α-Al₂O₃ (#167), Hf_Al–V_O center, charge 0, spin 1/2, about C1 symmetry, nucleus: Al with 5 O at 1.85 to 2.00 Å, 3.15 Å from the atom with the most spin / PBEsol on HSE06 geometries / e²qQ/h of ²⁷Al 1.78 MHz / spin density integrated over the atom's Voronoi cell -0.010 electrons